With HSE06 on r2SCAN geometries, we obtain for an O atom (bonded to 3 In and 1 Zn; 3.34 Å from the defect) at interstitial H (charge +1; as a hydroxyl; nearest metals Zn at 2.4 Å, In at 2.5 Å, In at 2.7 Å, In at 2.7 Å and Zn at 3.6 Å) in InGaZnO₄ in a low-density amorphous state at 5.24 g/cm³ (remark: such values missed their lab check; a learned potential made the glass) a quadrupole coupling C_Q of ¹⁷O of -3.69 MHz.
Calculations on a nitrogen–silicon divacancy in beta-Si₃N₄ (charge 0, spin 1/2, on the N site with 3 Si at a mean 1.73 Å, about Cs symmetry, nucleus: Si with 4 N at 1.73 to 1.74 Å, 4.04 Å from the atom with the most spin, mean of 2 alike) with r2SCAN on HSE06 geometries yield a net spin on the atom (in its Voronoi cell) of 0.003 electrons.
Calculations on the reaction O-[C3H9Si]* + Hf(NMe2)4 → O-Hf(NMe2)3* + [C3H9Si]NMe2 (Hf(NMe2)4 = tetrakis(dimethylamido)hafnium) at a full inhibitor layer of methoxytrimethylsilane (bound by SiMe3(OMe) + H* → SiC3H9* + CH4O; 2.5 per nm²) on amorphous HfO₂ surface with an OH density of 6.7 nm⁻² (supercell area 1.19 nm², p_gas = 10 Pa) with transition-state theory on rev-vdW-DF2//r2SCAN+rVV10 (remark: not checked against measurements; an unconfirmed saddle; one patch of a glass that a learned potential made; other bonds change too; with estimated vibrations) yield a log10 of the rate constant of the reaction from the adsorbed state in s⁻¹ (250 °C) of -10.7.
Calculations on layered hexagonal (held flat) ZnO with uncompensated vacancies on 2.08% of the O sites (variable-cell relaxation to zero stress, Zn₄₈O₄₇ supercell) with r2SCAN (remark: not checked against measurements) yield an energy relative to the wurtzite phase of 121.1 meV per formula unit.
With BEEF-vdW on rescaled rev-vdW-DF2 geometries, we obtain for Mg in place of one W atom 3.1 Å below the W(100) surface (remark: the same calculation in rev-vdW-DF2 missed its lab check on pure metals) a substitution energy (Mg taken from solid Mg, W returned to solid W) of 1.24 eV and a segregation energy (from the like site 4.6 Å deep, negative if this site is favored) of -0.45 eV.
Calculations on the surface reaction CHCCH_ads → CHC_ads + CH_ads over Ir(111) with r2SCAN+rVV10//rev-vdW-DF2 (remark: not checked against measurements) yield a reaction energy (each species adsorbed separately) of -0.21 eV.
With LAK on r2SCAN geometries, we obtain for an H atom (neighbours Zn at 1.66 Å (which has 4 O), In at 2.01 Å (5 O); nearest O at 2.66 and 2.69 Å) at an O vacancy holding one H (charge -1; as H on metal; the missing O was bonded to 2 In and 2 Zn; nearest metals Zn at 2.0 Å, In at 2.3 Å, In at 2.4 Å, Ga at 2.5 Å and Zn at 2.6 Å) in amorphous In-Ga-Zn-O (In:Ga:Zn = 3:1:1) (remark: such values missed their lab check, which had only other elements; a learned potential made the glass; it may ionize in a larger cell; metals trap two of the electrons, and in HSE06 such forms are almost never as stable as charge +1) a quadrupole coupling C_Q of ²H of 0.046 MHz and a field-gradient asymmetry η of 0.56.
Calculations on the gas-phase reaction N(CH3)3 → CH3N(CH2)CH3 + H with PBE0-D3(BJ) (remark: not checked against measurements) yield a reaction enthalpy at 298 K of 368.6 kJ/mol and a reaction entropy at 298 K and 1 bar of 132 J/(mol K).